First-principles data

We ran rev-vdW-DF2//r2SCAN+rVV10 on the reaction C4H10O3P* + H2O → BuPO3H2 + OH* at a full inhibitor layer of butylphosphonic acid (bound by BuPO3H2 + OH* → PC4H10O3* + H2O; 3.3 per nm²) on amorphous HfO2 with 6.7 OH/nm² (simulation cell cross-section 1.19 nm²) (remark: r2SCAN+rVV10 missed its lab check on layers' densities and losses; includes a rearrangement of the surface; one patch of a glass that a learned potential made; the saddle may be that of another motion) and found that its activation energy Ea referenced to the adsorbed state is 0.87 eV.